{"compound": "Rb2Hg3Se4", "space_group": "Ibam, #72", "method": "r²SCAN+rVV10", "shear modulus of elasticity [GPa]": 8.7, "Young's modulus (Y) [GPa]": 23.3, "Poisson coefficient": 0.35, "crystal density [g/cm3]": 6.64, "inverse volume compressibility [GPa]": 25.4, "universal anisotropy index A^U": 2.8}
{"compound": "Ba4GeP", "space_group": "P4/mmm, #123", "method": "r2SCAN meta-GGA", "shear modulus of elasticity [GPa]": 12.2, "Young's modulus (Y) [GPa]": 31.8, "Poisson coefficient": 0.30, "crystal density [g/cm3]": 4.48, "inverse volume compressibility [GPa]": 27.0, "universal anisotropy index A^U": 1.9}
{"compound": "TiTa3C4", "space_group": "Pm-3m, #221", "method": "r2SCAN meta-GGA", "shear modulus of elasticity [GPa]": 233, "Young's modulus (Y) [GPa]": 564, "Poisson coefficient": 0.21, "crystal density [g/cm3]": 12.2, "inverse volume compressibility [GPa]": 323, "universal anisotropy index A^U": 0.16}
{"compound": "V2CrB2", "space_group": "P4/mbm, #127", "method": "r2SCAN meta-GGA", "shear modulus of elasticity [GPa]": 231, "Young's modulus (Y) [GPa]": 536, "Poisson coefficient": 0.16, "crystal density [g/cm3]": 6.17, "inverse volume compressibility [GPa]": 264, "universal anisotropy index A^U": 0.05}
{"compound": "Na2SiP2", "space_group": "Ibam", "method": "r2SCAN meta-GGA", "shear modulus of elasticity [GPa]": 14.8, "Young's modulus (Y) [GPa]": 38.9, "Poisson coefficient": 0.31, "crystal density [g/cm3]": 2.08, "inverse volume compressibility [GPa]": 34.4, "universal anisotropy index A^U": 1.9}
{"compound": "Ba2NiO4", "space_group": "I4/mmm, #139", "method": "r²SCAN+U", "shear modulus of elasticity [GPa]": 46.9, "Young's modulus (Y) [GPa]": 121, "Poisson coefficient": 0.29, "crystal density [g/cm3]": 6.38, "inverse volume compressibility [GPa]": 94.1, "universal anisotropy index A^U": 0.39}
{"compound": "La3RhPd2In3", "space_group": "P-62m, #189", "method": "r2SCAN meta-GGA", "shear modulus of elasticity [GPa]": 22.9, "Young's modulus (Y) [GPa]": 62.9, "Poisson coefficient": 0.37, "crystal density [g/cm3]": 8.30, "inverse volume compressibility [GPa]": 82.4, "universal anisotropy index A^U": 1.5}
{"compound": "Sc3Mg3Pd2Pt", "space_group": "P-62m, #189", "method": "r2SCAN meta-GGA", "shear modulus of elasticity [GPa]": 23.2, "Young's modulus (Y) [GPa]": 64.0, "Poisson coefficient": 0.38, "crystal density [g/cm3]": 5.94, "inverse volume compressibility [GPa]": 90.8, "universal anisotropy index A^U": 0.31}